{"formula": "In-Ga-Zn oxide (amorphous, 5:1:6 metal atomic ratio)", "case": "O atom (bonded to 3 In; 2.80 Å from the defect) at an O vacancy holding one H (charge -1; as H on metal; the missing O was bonded to 2 In and 2 Zn; nearest metals Zn at 1.8 Å, In at 2.0 Å, Zn at 2.3 Å, In at 2.7 Å and In at 3.7 Å)", "xc": "HSE06 on r2SCAN geometries", "remark": "such values missed their lab check; a learned potential made the glass; it may ionize in a larger cell; metals trap two of the electrons, and in HSE06 such forms are almost never as stable as charge +1", "¹⁷O NMR quadrupolar coupling parameter C_Q [MHz]": 4.65}
{"formula": "dissociation of adsorbed Al(N(CH3)2)3Cl into adsorbed Al(N(CH3)2)3 and Cl on Al-terminated Al3Ti(110)", "xc": "RPBE//rev-vdW-DF2", "activation energy from the adsorbed reactant [eV]": 0.59}
{"formula": "CH3C(CH2)NH2/Rh(111)", "xc": "rev-vdW-DF2", "remark": "this method missed its lab check on binding energies", "harmonic Gibbs free energy of adsorption at 10 Pa and 200 °C [eV]": -0.48, "harmonic Gibbs free energy of adsorption at 10 Pa and 300 °C [eV]": -0.20, "harmonic Gibbs free energy of adsorption at 10 Pa and 400 °C [eV]": 0.08}
{"formula": "gas-phase reaction ZnMeCl → ZnCl + Me", "xc": "PBE0-D3(BJ)", "remark": "the same calculation in ωB97M-V missed its lab check", "bond dissociation energy at 298 K (as an enthalpy) [kJ/mol]": 304.1, "entropy of reaction, ΔS_rxn (T = 298 K, P = 1 bar) [J/(mol K)]": 150}
{"formula": "hydrogen interstitial (H_i) in low-density amorphous InGaZnO4, density 4.75 g/cc", "case": "charge state -1, OH group bound to Ga (1.93 Å) and In (2.21 Å) through O, H···O distance to the next O 2.91 Å", "xc": "r2SCAN meta-GGA", "remark": "a learned potential made the glass; this method's wavenumbers just missed their lab check", "harmonic O–H bond-stretching wavenumber [1/cm]": 3784, "O-H bond length [angstrom]": 0.965, "H Bader charge [e]": 0.59}
{"formula": "tetragonal (P42/nmc) Hf0.5Zr0.5O2 with Ca on 3.12% of the cation sites and compensating vacancies on 1.56% of the O sites", "case": "clamped to the polar phase's (001) plane at 0% biaxial strain, in its own lowest orientation, one quasi-random Zr16Hf15CaO63 cell", "xc": "GGA-PBEsol", "remark": "the same calculation in r2SCAN+rVV10 missed its lab check", "relative energy with respect to the ferroelectric Pca2_1 film [meV per formula unit]": 41.0}
{"formula": "carbon", "sg": "Fd-3m", "case": "As at an interstitial site (As(i)), q = +1, 2S = 2, no scattering by free electrons or holes", "xc": "PBEsol (partly with r2SCAN force constants) + T-matrix and Boltzmann transport", "remark": "the same calculation in r2SCAN missed its lab check on dopants that give free carriers; leaves out scattering by the defect's spin or reorientation; from a small supercell, whose images affect the defect strongly", "κ_lat(300 K) at a defect concentration of 1×10¹⁷ cm⁻³ [W m-1 K-1]": 2280, "κL at 300 K with 1 × 10¹⁸ defects/cm³ [W m-1 K-1]": 2040, "phonon thermal conductivity at 300 K and a defect density of 1 × 10¹⁹ cm⁻³ [W m-1 K-1]": 1240, "lattice thermal conductivity κL (300 K, 1e20 defects/cm³) [W m-1 K-1]": 398}
{"formula": "the reaction MoH2Cp2* → MoHCp2* + H* on Mo(321)", "xc": "harmonic transition-state theory on r2SCAN+rVV10//rev-vdW-DF2", "remark": "the same calculation in rev-vdW-DF2 missed its lab check on barriers; the barrier may be too low, as DFT didn't follow the whole path; it probably has a faster way to split", "log10(kf/s⁻¹) at 200 °C": 13.0, "log10(kf/s⁻¹) at 300 °C": 13.0, "log10(kf/s⁻¹) at 400 °C": 13.0, "log10 of the reverse rate constant in s⁻¹ at 300 °C, per site at unit coverages": 1.8, "log10 γ at 300 °C, γ = reaction probability per gas-surface collision": 0.0}
{"formula": "Cl adsorbed on the Co/Si-terminated CoSi(100) surface with 16.6 preadsorbed Si atoms per nm²", "case": "slab cell with a surface area of 1.56 nm²", "xc": "rev-vdW-DF2", "remark": "the surface itself rearranges; the layer rearranges into a lower form than its reference", "q_Bader(ads) [e]": -0.74, "work function change upon adsorption, ΔΦ [eV]": 0.36, "wavenumber of the stiffest harmonic adsorbate mode [1/cm]": 327}
{"formula": "solid Ga(iPr-amd)3", "case": "molecular crystal, space group R3, 1 formula unit per primitive cell, hypothetical packing copied from the In analogue, an ordered model of a disordered crystal", "xc": "r2SCAN-D4//rev-vdW-DF2", "remark": "the same calculation in rev-vdW-DF2 missed its lab check on differences between like compounds", "sublimation energy at 0 K without ZPE [kJ/mol]": 126.0, "solid-to-gas enthalpy change at 298 K [kJ/mol]": 122.6, "D4 term of the sublimation energy excluding zero-point and thermal effects [kJ/mol]": 94.4}
{"formula": "stepped (000-1) surface of 4H-SiC (bilayer step height), all other surface sites capped by H", "case": "reaction B(CH3)3(g) → B(CH3)2* + CH3* (dissociative adsorption) at two neighbouring atoms of a step's edge (bare Si and bare Si), in-plane supercell area 2.62 nm²", "xc": "r2SCAN+rVV10", "new B-Si bond length in the product [angstrom]": 2.05, "new C-Si bond length in the product [angstrom]": 1.89}
{"formula": "La-substituted wurtzite Al0.67Sc0.33N (8.33% cation-site substitution)", "case": "film orientation (0001), +3% biaxial strain, Al28Sc16La4N48 simulation cell, one quasi-random structure", "xc": "r2SCAN meta-GGA", "remark": "the same calculation in r2SCAN+rVV10 missed its lab check", "electromechanical coupling factor kt² [%]": 29.1}
{"formula": "bixbyite In2O3", "sg": "Ia-3", "case": "N on O's site next to N on O's site, charge +3, spin 1/2, about C1 symmetry, nucleus: In with 5 O at 2.09 to 2.18 Å, 3.58 Å from the atom with the most spin", "xc": "PBEsol on HSE06 geometries", "remark": "the isotropic part lacks core polarization", "¹¹⁵In isotropic hyperfine constant [MHz]": 24.7, "¹¹⁵In anisotropic HF coupling A_aniso (A∥ = A_iso + 2A_aniso) [MHz]": 2.69}
{"formula": "gas-phase ion-pair formation e⁻ + Ti(OMe)4(OH2) → Ti(OMe)3(OH2)⁺ + OCH3⁻ + e⁻", "xc": "ωB97M-V//ωB97X-D3(BJ)", "remark": "not checked against measurements", "thermochemical reaction threshold ΔE(0 K) [eV]": 7.71}
{"formula": "SiO2/4H-SiC structure (polar faces) after nitridation", "case": "Si atom (bonded to 4 C at 1.88 to 1.89 Å; 6.4 Å into the 4H-SiC from the interface at the C face (000-1) of 4H-SiC) in a stack", "xc": "PBEsol ΔSCF on HSE06 geometries", "remark": "atoms' shifts narrowly missed their lab check; one small model of the interface; the frozen core made Si's shifts 12% too large in test molecules", "Si 2p CLS vs. mean BE inside 4H-SiC [eV]": 0.01, "initial-state contribution to the Si 2p core-level shift relative to the mean line inside the 4H-SiC [eV]": 0.01, "electronic relaxation contribution to the Si 2p BE shift from the average over interior silicon atoms of the 4H-SiC [eV]": 0.00}
{"formula": "polar orthorhombic (Pca21) ZrO2 with Ti on 6.25% of the cation sites", "case": "(001) film at -2% biaxial strain, one quasi-random Zr30Ti2O64 cell, uniform polarization reversal with the polar and spacer layers swapping roles", "xc": "DFT-LDA", "remark": "the same calculation in r2SCAN+rVV10 missed its lab check; real films switch at far lower fields", "intrinsic coercive field from max. dE/dP along the path, forward switching [MV/cm]": 11.1, "intrinsic coercive field for backward switching, from the steepest slope of the energy path [MV/cm]": 11.1}